When K2HfHF5 [Amm2] is calculated with r2SCAN meta-GGA, the density is 4.925 g/cm³, the mean distance to the nearest neighbour is 2.211 Å, the lattice constant a is 3.343 Å, the lattice constant b is 11.06 Å, the lattice constant c is 6.430 Å and the mean distance from H to its nearest neighbour is 2.060 Å.

We ran HSE06 hybrid DFT on YGa4ScN6 [C2/m] and found that its density is 6.457 g/cm³, its mean distance to the nearest neighbour is 2.102 Å, its lattice constant a is 5.474 Å, its lattice constant b is 9.167 Å, its lattice constant c is 5.468 Å and its β of the conventional cell is 111.4 °.

When SrPbO2 [P4/mmm] is calculated with r2SCAN meta-GGA, the density is 7.794 g/cm³, the mean distance to the nearest neighbour is 2.581 Å, the mean distance from Sr to its 6 nearest neighbours is 2.592 Å and the mean distance from Pb to its 6 nearest neighbours is 2.592 Å.

We ran rev-vdW-DF2 on Bi4SeS2Te3 [Pm] and found that its density is 7.362 g/cm³, its mean distance to the nearest neighbour is 2.984 Å, its lattice constant a is 7.341 Å, its lattice constant b is 4.240 Å, its lattice constant c is 19.89 Å and its β of the conventional cell is 97.14 °.

When Mg4CdHgSe6 [P1] is calculated with HSE06 hybrid DFT, the density is 4.498 g/cm³, the mean distance to the nearest neighbour is 2.587 Å, the lattice constant a is 7.363 Å, the lattice constant b is 7.363 Å, the lattice constant c is 7.377 Å and the mean distance from Cd to its 4 nearest neighbours is 2.660 Å.

When Zr5TaIr2 [P-4m2] is calculated with r2SCAN meta-GGA, the density is 11.03 g/cm³, the mean distance to the nearest neighbour is 2.729 Å, the lattice constant a is 5.373 Å, the lattice constant c is 5.327 Å, the mean distance from Zr to its 14 nearest neighbours is 3.115 Å and the mean distance from Ta to its 14 nearest neighbours is 3.105 Å.

We ran HSE06 hybrid DFT on vacancy-ordered double perovskite Cs2TeCl6 [Fm-3m] and found that its density is 3.256 g/cm³, its mean distance to the nearest neighbour is 2.819 Å, its lattice constant a is 10.73 Å and its mean distance from Cs to its 12 nearest neighbours is 3.798 Å. In experiments on it, the density is 3.51 g/cm³ (cubic) and a = 10.47 Å (K2PtCl6 type (J1_1)).

We ran DFT (PBEsol) on Hf3WPd4Si4 [Pm] and found that its density is 11.38 g/cm³, its mean distance to the nearest neighbour is 2.506 Å, its lattice constant a is 6.444 Å, its lattice constant b is 3.816 Å, its lattice constant c is 7.462 Å and its β of the conventional cell is 90.62 °.

When Hf2TiGe2 [C2/m] is calculated with r2SCAN meta-GGA, the density is 10.05 g/cm³, the mean distance to the nearest neighbour is 2.597 Å, the lattice constant a is 11.02 Å, the lattice constant b is 3.803 Å, the lattice constant c is 9.852 Å and the β of the conventional cell is 118.4 °.

When MoWCoNi2Si4 [Cm] is calculated with r2SCAN meta-GGA, the density is 7.548 g/cm³, the mean distance to the nearest neighbour is 2.331 Å, the lattice constant a is 13.38 Å, the lattice constant b is 3.687 Å, the lattice constant c is 5.580 Å and the β of the conventional cell is 114.6 °.

We ran DFT (PBEsol) on Ba4Mg3Cd [Im-3m] and found that its density is 3.990 g/cm³, its mean distance to the nearest neighbour is 3.675 Å, its lattice constant a is 8.488 Å, its mean distance from Mg to its 8 nearest neighbours is 3.675 Å and its mean distance from Cd to its 8 nearest neighbours is 3.675 Å.

We ran r2SCAN meta-GGA on Zr3Si2 [P4/mbm] and found that its density is 5.850 g/cm³, its mean distance to the nearest neighbour is 2.650 Å, its lattice constant a is 7.104 Å, its lattice constant c is 3.710 Å and its mean distance from Zr to its 4 nearest neighbours is 2.805 Å. Experiment gives it a density of 5.9 g/cm³ (tetragonal, theoretical density) and a = 7.082, c = 3.714 Å (U3Si2 type).

When Mg2CdHgSe4 [I-4] is calculated with r2SCAN meta-GGA, the density is 5.086 g/cm³, the mean distance to the nearest neighbour is 2.593 Å, the lattice constant a is 6.038 Å, the lattice constant c is 12.13 Å and the mean distance from Se to its 4 nearest neighbours is 2.620 Å.

We ran r2SCAN meta-GGA on C40 VGe2 [P6422] and found that its density is 7.535 g/cm³, its mean distance to the nearest neighbour is 2.584 Å, its lattice constant a is 4.777 Å, its lattice constant c is 6.564 Å and its mean distance from Ge to its 10 nearest neighbours is 2.689 Å. Experimentally, it has a = 4.806, c = 6.634 Å (C40 (CrSi2 type), metastable, synthesized at high pressure, X-ray powder diffraction).

When Li4Si2SeS5 [Cm] is calculated with DFT (PBEsol), the density is 2.257 g/cm³, the mean distance to the nearest neighbour is 2.217 Å, the lattice constant a is 6.781 Å, the lattice constant b is 11.56 Å, the lattice constant c is 6.068 Å and the β of the conventional cell is 91.12 °.

We ran r2SCAN meta-GGA on W2Al3Ge [Amm2] and found that its density is 9.548 g/cm³, its mean distance to the nearest neighbour is 2.679 Å, its lattice constant a is 4.601 Å, its lattice constant b is 4.608 Å, its lattice constant c is 8.552 Å and its mean distance from Ge to its 10 nearest neighbours is 2.740 Å.

We ran HSE06 hybrid DFT on Y4Ag4TeSe7 [P3m1] and found that its density is 6.139 g/cm³, its mean distance to the nearest neighbour is 2.869 Å, its lattice constant a is 8.211 Å, its lattice constant c is 6.798 Å, its mean distance from Se to its 6 nearest neighbours is 2.909 Å and its mean distance from Te to its 6 nearest neighbours is 2.982 Å.

We ran HSE06+D3 on W2MoSe4Te2 [Cm] and found that its density is 8.746 g/cm³, its mean distance to the nearest neighbour is 2.554 Å, its lattice constant a is 17.35 Å, its lattice constant b is 3.341 Å, its lattice constant c is 7.040 Å and its β of the conventional cell is 105.7 °.

When Zn3TlInSe6 [R3] is calculated with DFT (PBEsol), the density is 5.942 g/cm³, the mean distance to the nearest neighbour is 2.472 Å, the lattice constant a is 6.940 Å, the lattice constant c is 19.88 Å, the mean distance from In to its 4 nearest neighbours is 2.598 Å and the mean distance from Tl to its 4 nearest neighbours is 2.661 Å.

When Pt6CuAgZn [Fmm2] is calculated with r2SCAN meta-GGA, the density is 17.49 g/cm³, the mean distance to the nearest neighbour is 2.706 Å, the lattice constant a is 3.887 Å, the lattice constant b is 11.71 Å, the lattice constant c is 11.74 Å and the mean distance from Cu to its 12 nearest neighbours is 2.730 Å.

When K4LiCuAsSb [Cm] is calculated with DFT (PBEsol), the density is 2.869 g/cm³, the mean distance to the nearest neighbour is 2.906 Å, the lattice constant a is 8.013 Å, the lattice constant b is 10.22 Å, the lattice constant c is 5.993 Å and the β of the conventional cell is 92.42 °.

When Cd3HgS4 [Pm] is calculated with DFT (PBEsol), the density is 5.533 g/cm³, the mean distance to the nearest neighbour is 2.528 Å, the lattice constant a is 7.157 Å, the lattice constant b is 4.142 Å, the lattice constant c is 20.37 Å and the β of the conventional cell is 96.71 °.

We ran r2SCAN meta-GGA on Ag3CdHg2P3S12 [C2] and found that its density is 4.246 g/cm³, its mean distance to the nearest neighbour is 2.191 Å, its lattice constant a is 18.89 Å, its lattice constant b is 9.602 Å, its lattice constant c is 5.976 Å and its β of the conventional cell is 108.4 °.

When MgCr5Te3Se5 [Cm] is calculated with r2SCAN meta-GGA, the density is 5.599 g/cm³, the mean distance to the nearest neighbour is 2.587 Å, the lattice constant a is 12.42 Å, the lattice constant b is 8.354 Å, the lattice constant c is 7.761 Å and the β of the conventional cell is 128.6 °.